- Si(100)(2×1)-H, one H atop each dimer atom, etch step (*Ge)2(*SiH)SiH + HCl(g) → (*Ge)(*SiH)SiHCl + *GeH (HCl breaking the Si-Ge back bond; Ge in place of two of the site's Si neighbours), simulation cell with a 1.18 nm² cross-section parallel to the surface: r²SCAN+rVV10 (remark: not checked against measurements) adsorption energy before reaction (negative if bound) -0.17 eV, reaction energy relative to the separated reactants -0.12 eV